First-principles data

| compound | system | theory | remark | r_max(I–Si), adsorbate-internal bonds [Å] | r(Si–H) within the adsorbate [Å] |
|---|---|---|---|---|---|
| SiH2I2 adsorbate on Si-terminated TaSi2(10-12) bearing 7.9 Br atoms nm⁻² | 1.53 nm² cell | rev-vdW-DF2 | the surface itself rearranges; an adsorbed state may be short-lived; it may split as it lands; the layer has a lower arrangement that the search missed; may include a further rebuilding of the surface | 2.46 | 1.49 |